1. monoclinic V3ScO9 (C2/c): DFT (r2SCAN) bulk modulus 34 GPa
2. cubic Be2Ru (Fd-3m): DFT (r2SCAN) bulk modulus 215 GPa